DFT results

At the r2SCAN+D3(BJ)-ATM level, A15 Mo3Sn shows a near-Fermi-level density of states (DOS, window half-width ≈ 0.4 eV) of 0.559 states/eV per atom.
According to r2SCAN, a neutral Ga antisite on the Zn site (4-fold site) in YZn2Ga2 [P4/nmm, No. 129] (30-atom host supercell) has a near-Fermi-level density of states (DOS, window half-width ≈ 0.4 eV) of 0.226 states/eV per atom.
According to r2SCAN+rVV10, a neutral H interstitial in TaCo6Al [P-6m2] (24-atom cell) has a near-Fermi-level density of states (DOS, window half-width ≈ 0.4 eV) of 0.885 states/eV per atom, a spin polarization near the Fermi level of -66.51 %, a cell spin magnetic moment of 18.77 μ_B and a maximum site-projected spin moment of 1.367 μ_B.
At the r2SCAN+SOC level, Y6Si2PTe3 [C2/m] shows a near-Fermi-level density of states (DOS, window half-width ≈ 0.4 eV) of 0.232 states/eV per atom.
According to r2SCAN+D4, BaMg6Au4 [P-6m2, No. 187] has a near-Fermi-level density of states (DOS, window half-width ≈ 0.4 eV) of 0.465 states/eV per atom.
According to LDA, ordered TaMoS2.5Se1.5 [P3m1, No. 156] has a near-Fermi-level density of states (DOS, window half-width ≈ 0.4 eV) of 0.369 states/eV per atom.
According to r2SCAN, neutral interstitial Sc in Sc4AuGa3 [Pmm2, No. 25] (32-atom host supercell) has a near-Fermi-level density of states (DOS, window half-width ≈ 0.4 eV) of 0.715 states/eV per atom.
At the r2SCAN level, Sr3Au2In7 [C2/m, No. 12] shows a near-Fermi-level density of states (DOS, window half-width ≈ 0.4 eV) of 0.408 states/eV per atom.
At the r2SCAN+SOC level, Mo3Si4 [I4/mmm, No. 139] shows a near-Fermi-level density of states (DOS, window half-width ≈ 0.4 eV) of 0.249 states/eV per atom.
At the BEEF-vdW level, FeCo3 [I4/mmm, No. 139] shows a near-Fermi-level density of states (DOS, window half-width ≈ 0.4 eV) of 1.044 states/eV per atom, a spin polarization near the Fermi level of -55.98 % and a maximum site-projected spin moment of 2.551 μ_B.
According to HSE12s, substitutional Hf on the Zr site (6-fold site) in Zr10FeSb5 [C2, No. 5] (1 out of 20) has a near-Fermi-level density of states (DOS, window half-width ≈ 0.4 eV) of 0.540 states/eV per atom and a maximum site-projected spin moment of 3.462 μ_B.
According to HSE06, a neutral Ga vacancy in Hf5IrGa2 [Fmmm] (32-atom cell) has a near-Fermi-level density of states (DOS, window half-width ≈ 0.4 eV) of 0.770 states/eV per atom.
According to r2SCAN+SOC, a neutral N vacancy in Ti2PdN [R-3m, No. 166] (28-atom host supercell) (remark: doubtful: the average over energy may be far from the value at the Fermi level itself, and can even change the other way) has a near-Fermi-level density of states (DOS, window half-width ≈ 0.4 eV) of 0.714 states/eV per atom.
At the r2SCAN level, AuIn3SnSb [Pmm2, No. 25] shows a near-Fermi-level density of states (DOS, window half-width ≈ 0.4 eV) of 0.478 states/eV per atom.
At the LDA level, substitutional Ni on the Co site (site 1 of 6) in Ru3IrCo3 [P3m1, No. 156] (16.7% Ni doping) shows a near-Fermi-level density of states (DOS, window half-width ≈ 0.4 eV) of 1.175 states/eV per atom, a spin polarization near the Fermi level of -7.66 %, a cell spin magnetic moment of 6.058 μ_B and a maximum site-projected spin moment of 1.605 μ_B.
At the LDA level, a neutral Rh antisite on the Hf site in Hf2V3Rh [R-3m, No. 166] (24-atom host supercell) shows a near-Fermi-level density of states (DOS, window half-width ≈ 0.4 eV) of 1.119 states/eV per atom.
According to r2SCAN+SOC, AuCu3Sn4 [P-3m1] has a near-Fermi-level density of states (DOS, window half-width ≈ 0.4 eV) of 0.320 states/eV per atom.
According to r2SCAN, Sc substituting for Ta in a sheet of TaMoS2Te2 (1 in 6) has a near-Fermi-level density of states (DOS, window half-width ≈ 0.4 eV) of 0.502 states/eV per atom.
According to r2SCAN, a neutral Pt vacancy (next to 2 Mo and 10 Pt) in MoPt5 [P-62m] (36-atom cell) has a near-Fermi-level density of states (DOS, window half-width ≈ 0.4 eV) of 0.933 states/eV per atom.
According to SOGGA11, a neutral Fe vacancy in MoFeRhNi [I-4m2, No. 119] (36-atom host supercell) has a near-Fermi-level density of states (DOS, window half-width ≈ 0.4 eV) of 0.959 states/eV per atom, a spin polarization near the Fermi level of -17.20 %, a cell spin magnetic moment of 17.85 μ_B and a maximum site-projected spin moment of 2.161 μ_B.
According to rev-vdW-DF2, neutral interstitial Al in BaZnAl3 [I4mm, No. 107] (45-atom host supercell) has a near-Fermi-level density of states (DOS, window half-width ≈ 0.4 eV) of 0.317 states/eV per atom.
According to r2SCAN, a neutral Cu vacancy (site 2 of 2) in Ni3Cu4 [I4/mmm, No. 139] (35-atom host supercell) has a near-Fermi-level density of states (DOS, window half-width ≈ 0.4 eV) of 0.805 states/eV per atom and a maximum site-projected spin moment of 0.692 μ_B.
According to SOGGA, a neutral O interstitial in Ca2RhPt3 [R-3m, No. 166] (24-atom host supercell) has a near-Fermi-level density of states (DOS, window half-width ≈ 0.4 eV) of 0.533 states/eV per atom.
At the rVV10 level, a neutral S vacancy (site 3 of 4) in TaNb2WS8 [Imm2, No. 44] (24-atom host supercell) shows a near-Fermi-level density of states (DOS, window half-width ≈ 0.4 eV) of 0.456 states/eV per atom.